transition-state theory with Eckart tunneling on ωB97M-V//ωB97X-D3(BJ) predicts that the protolytic elimination of HBr from Ti(OH)<sub>3</sub>Br + H<sub>2</sub>O to form Ti(OH)<sub>4</sub> in the gas phase (remark: this method missed its lab check on rates) has a log10 P<sub>rxn</sub> (per collision, T = 100 °C, high-pressure limit) of -7.2, a log10 P<sub>rxn</sub> (per collision, T = 200 °C, high-pressure limit) of -6.7, a log10 P<sub>rxn</sub> (per collision, T = 300 °C, high-pressure limit) of -6.3 and a log10 P<sub>rxn</sub> (per collision, T = 400 °C, high-pressure limit) of -6.0. rev-vdW-DF2 predicts that an ordered monolayer of the carboxylic acid C13H10O2 (R-COOH → RCOO* + ½ H2, R = biphenyl-4-yl) on clean nickel (111) surface (grafting density 3.21 molecules/nm², 1 per simulation cell) (remark: not checked against measurements; uncertain by about 0.2 μB) has a ΔM<sub>spin</sub> of the FM slab upon adsorption of 0.1 μB per molecule. optB88-vdW//rev-vdW-DF2 predicts that Al(CH<sub>3</sub>)<sub>3</sub>(a) → Al(CH<sub>3</sub>)<sub>2</sub>(a) + CH<sub>3</sub>(a), RuAl(110), Al/Ru termination (remark: the same calculation in rev-vdW-DF2 missed its lab check; further bonds break past the saddle) has an activation barrier relative to the adsorbed reactant of 0.11 eV and a saddle-point energy with respect to the gaseous reactant of -1.66 eV. PBE0-D3(BJ)//ωB97X-D3(BJ) gives the reactant complex of the gas-phase protolysis RhCl(PF3)2 + H2O2 → Rh(OOH)(PF3)2 + HCl (singlet) (remark: not checked against measurements) an enthalpy at 298 K with respect to the infinitely separated reactants of -97.3 kJ/mol. harmonic transition-state theory on rev-vdW-DF2 predicts that the reaction Ni(acac)2* → Ni(CH3C(O)CC(CH3)O)(acac)* + H* on Al/Ni-terminated NiAl(110) precovered with 1.8 CH3CH(CH2)CH3 per nm² (1.64 nm² cell, acac: acetylacetonate) (remark: this method missed its lab check on clean surfaces' barriers; may be too fast, as any rise to the separated fragments isn't counted) has a 200 °C forward rate constant, log10(k/s⁻¹) of -7.2, a 300 °C forward rate constant, log10(k/s⁻¹) of -4.0 and a 400 °C forward rate constant, log10(k/s⁻¹) of -1.7. transition-state theory on HSE06-D3(BJ)//r²SCAN+rVV10 with a ωB97M-V cluster correction gives the reaction Si3H8(g) → SiH(SiH3)2* + H* (dissociative adsorption) at the two atoms of one dimer (bare Ge and bare Ge) on otherwise Cl-saturated Ge(001)(2×1) (2.56 nm² surface cell) (remark: r2SCAN+rVV10 missed its lab check on barriers) a lg(r/s⁻¹) per free surface site, gas → TS, 1 Torr, 300 °C of 2.2, a lg(r/s⁻¹) per free surface site, gas → TS, 1 Torr, 400 °C of 1.9, a lg(r/s⁻¹) per free surface site, gas → TS, 1 Torr, 500 °C of 1.8, a log10(k/s⁻¹) from the adsorbed state at 300 °C of 6.4, a log10(k/s⁻¹) from the adsorbed state at 400 °C of 7.4 and a log10(k/s⁻¹) from the adsorbed state at 500 °C of 8.1. r²SCAN+rVV10 with HSE06 band edges gives a Bi<sub>Cd</sub> center in Cd1 Te1 (remark: a further charge may be stable) a most positive thermodynamically stable charge state of 1 e and a minimum stable charge state of 0.00 e. RPBE gives an isolated Zn adatom on Cu(110) (remark: the same calculation in r2SCAN+rVV10 missed its lab check on barriers) a ΔE<sub>hop</sub>, easy direction of 0.210 eV, a surface migration energy by the hopping mechanism, second easiest direction of 0.478 eV and an adatom–substrate atom exchange barrier of 0.255 eV. r²SCAN+rVV10 with PBEsol's Born charges and ε∞ gives a (100) superlattice of anatase TiO2 and SnO2 (3 and 1 cation planes in turn, stress-free, space group Pmma, the ideal anatase cell's axes, single domain at 0 K and fixed strain) (remark: this method missed its lab check) an average static dielectric constant of 45.5, a cross-plane static dielectric constant κ of 55.2, a static k-value in the a direction of 55.2, a zero-frequency dielectric constant for E ∥ b of 60.1 and a static dielectric constant along c of 21.3. PBEsol on r²SCAN+rVV10 geometries predicts that BaTiO<sub>3</sub> in the perovskite structure with 2 Sr and 2 Zr substituting for Ba and Ti, respectively, per 8 f.u. (Cm structure, one quasi-random supercell, no external stress, pseudo-cubic axes a, b, c from shortest to longest) (remark: not checked against measurements) has a mean Sr Born charge Z* parallel to a of 2.58 e, an average Born dynamical charge of Sr along b of 2.58 e, an avg. Sr Born effective charge (BEC, cc component) of 2.61 e, a mean Ba Born charge Z* parallel to a of 2.75 e, an average Born dynamical charge of Ba along b of 2.75 e and an avg. Ba Born effective charge (BEC, cc component) of 2.83 e. LAK on r²SCAN geometries gives an O atom (bonded to 3 In and 1 Zn; 3.97 Å from the defect) at an O vacancy holding two H (charge 0; as two H on metals; the missing O was bonded to 2 In, 1 Ga and 1 Zn; nearest metals Zn at 2.1 Å, Ga at 2.1 Å, In at 2.2 Å, In at 2.3 Å and In at 3.4 Å) in a-InGaZnO (In:Ga:Zn = 5:1:3) (remark: such values missed their lab check; a learned potential made the glass) a ¹⁷O C_Q of 1.93 MHz. CCSD(T) with a fixed core hole on r²SCAN+rVV10 geometries gives an Al atom (bonded to 2 C and Cl) of gaseous chlorodimethylaluminium (AlMe2Cl) (free gas-phase molecule) (remark: its lab check passed, but lacked some of these elements) an Al 2p3/2 binding energy shift relative to Al bonded to 3 Cl in gas-phase AlCl<sub>3</sub> of -2.13 eV. HSE06 on r²SCAN geometries predicts that a Ga atom (neighbours O at 1.83, 1.83 and 1.94 Å; H at 1.58 Å; nearest metal Ga at 3.05 Å; 1.58 Å from the defect) at an O vacancy holding one H (charge +1; as H on metal; the missing O was bonded to 3 Ga; nearest metals Ga at 1.9 Å, Ga at 2.2 Å, Ga at 2.6 Å, Ga at 2.7 Å and Ga at 2.9 Å) in amorphous Ga<sub>2</sub>O<sub>3</sub> (a-Ga<sub>2</sub>O<sub>3</sub>) (remark: such values missed their lab check; a learned potential made the glass; the sign means little, as η is near 1) has a ⁷¹Ga NMR quadrupolar coupling parameter C_Q of -27.2 MHz and a quadrupolar asymmetry parameter η<sub>Q</sub> of 0.91. r²SCAN molecular dynamics gives a recoiling Te atom in Sb2Te3 (tetradymite structure, bonded to 3 Sb, 140-atom cell at 0 K, at r2SCAN+rVV10's lattice, kicked along [-1 0.34 0.66 -0.45], 100° from pointing at a bonded neighbour, on a line that passes 1.7 Å from the Te atom 3.5 Å ahead) a peak displacement of the struck atom (6.91 eV recoil) of 2.77 angstrom, a peak displacement of the struck atom (8.29 eV recoil) of 2.99 angstrom, a peak displacement of the struck atom (9.95 eV recoil) of 3.13 angstrom, a peak displacement of the struck atom (11.9 eV recoil) of 3.27 angstrom, a peak displacement of the struck atom (14.3 eV recoil) of 3.56 angstrom and a peak displacement of the struck atom (15.7 eV recoil) of 3.72 angstrom. optB88-vdW//rev-vdW-DF2 gives the reaction SiH2I2* → SiHI2* + H* on Ru/Si-terminated CsCl-type RuSi(110) precovered with 12.3 O per nm² (0.97 nm² cell) (remark: the same calculation in rev-vdW-DF2 missed its lab check on clean surfaces' barriers; the surface itself rearranges; the layer rearranges into a lower form than its reference; it may split as it lands; the layer has a lower arrangement that the search missed; counts from the reactant's rearranged layer; the search may have missed a lower arrangement of the layer; may include a further rebuilding of the surface) an activation barrier relative to the adsorbed reactant of 0.96 eV. r²SCAN+rVV10//rev-vdW-DF2 predicts that the reaction NiCp(NO)* → Ni(cyclo[CCHCHCHCH])(NO)* + H* on Ni-terminated δ-Ni2Si(100) (axes b < a < c) precovered with 7.6 H per nm² (surface cell area 1.05 nm²) (remark: the same calculation in rev-vdW-DF2 missed its lab check on clean surfaces' barriers; the barrier may be too high, as the path starts above the reactants' lowest state; the layer rearranges into a higher form than its reference, and a lower one may exist) has a saddle-point energy with respect to the gaseous reactant of -0.92 eV and a ΔΔE_TS (covered − clean, each vs. gas phase) of 1.30 eV. HSE gives the (La<sub>Hf</sub>–Cu<sub>i</sub>) defect complex in baddeleyite-type HfO<sub>2</sub> (charge +1, spin 1/2, about C1 symmetry, nucleus: O with 1 Cu at 1.91 Å, 2 Hf at 2.14 to 2.15 Å and 1 La at 2.42 Å, 1.91 Å from the atom with the most spin) (remark: the sign means little, as η is near 1) a C<sub>Q</sub>(¹⁷O) of 4.30 MHz and an electric field gradient asymmetry parameter of 0.93. r²SCAN+rVV10 on rescaled r²SCAN geometries predicts that vacancy-trapped phosphorus in W (Pm-3n, cubic) (minimum-energy W site, vacancies in thermal equilibrium, PH<sub>3</sub> and H<sub>2</sub> each at 1 bar, with no compound allowed to form) (remark: not checked against measurements; beyond the dilute limit, so only a formal value) has a log10 of the equilibrium concentration of dissolved P in atoms per host atom at 800 °C of -1.9. RPBE ΔSCF on r²SCAN+rVV10 geometries gives a Si atom (in C3H9Si; bonded to 3 C, and to Al of the surface) of the adsorbed product of the step SiHMe3 → SiMe3* + H* on bare Al(111) surface (0.91 nm⁻² coverage) (remark: not checked against measurements; the product may have lower forms) a core-level Si 2p3/2 binding-energy shift (relative to Si bonded to H and 3 C in gaseous SiHMe3, after adding the adsorbate-free surface's work function) of -2.58 eV. DD-r²SCAN gives a Bi<sub>Zr</sub> center in monoclinic ZrO<sub>2</sub> (spin state with total moment 0 μB for defect charge +1 and 1 μB for defect charge 0) (remark: one charge is never the lowest (negative U); such values missed their lab check) a free-to-bound emission linewidth at 0 K (electron capture in charge state +1) of 0.66 eV. PBE0-D3(BJ) on r²SCAN+rVV10 geometries predicts that one N2 molecule in non-crystalline Al<sub>3</sub>O<sub>3</sub>N (at one cell's bottleneck, in a ring of 5 Al, 2 N and 3 O atoms, centred 2.01 Å from the nearest atom of the undisturbed glass, closest contact N to O 2.15 Å) (remark: not checked against measurements; a learned potential made the glass; bonds of the glass change; for the intact gas, which may also react with the glass; the gas is partly an ion, which semilocal DFT favours; a lower path may be missing) has a permeation barrier (highest point on the lowest-barrier path through the glass, relative to the free gas) of 5.52 eV and a diffusion energy barrier ΔE<sub>diff</sub> (top of the easiest pathway through the glass, with the lowest-energy site as zero) of 3.41 eV. HSE06//r²SCAN+rVV10 gives the removal of one surface atom as H2O(g) on rearranged form of amorphous Al2O3 with OH, after adsorbing 0.9 HCl per nm² (1.11 nm² cell) (remark: not checked against measurements; a rebuilt layer, which a real surface needn't reach; an upper bound; one patch of a glass that a learned potential made) a lowest-energy removal cost among the sites examined, any ligands taken off the surface of 0.94 eV. ωB97X-D3(BJ) gives the gas-phase protolysis Pt(CH3O)(MeCp)(CH3)2 + CH3OH → Pt(CH3O)2(MeCp)(CH3) + CH4 a d(Pt-C) for the reacting bond of reactant 1 of 2.05 angstrom, a Mayer bond order (MBO) of the reactive Pt–C bond in the first reactant of 0.95, a first reactant's Hirshfeld charge on platinum of 0.55 e, a R_H–O (reacting bond in reactant 2) of 0.96 angstrom and a H-O Mayer BO (reacting bond, reactant 2) of 0.98. RPBE on r²SCAN geometries gives interstitial Ga in amorphous W<sub>2</sub>C (largest interstitial voids as initial sites, relaxed, arithmetic mean over sites) (remark: the same calculation in r2SCAN missed its lab check; a learned potential made the glass; an estimate, as the glass settled further at some sites; other atoms move most in some hops; single hops understate the barrier to diffusion) a saddle-point energy of the lowest-barrier hop relative to bulk Ga of 3.35 eV.